Computed values

crystal & space group & theory & lowest optical phonon frequency ω$_{opt}$(Γ) [cm^-1] & highest Γ-point phonon frequency including LO–TO splitting [cm^-1] \\
\hline
Bi$_4$HgSe$_7$ (bismuth mercury selenide) & C2/m & r2SCAN+rVV10 & -5 & 219 \\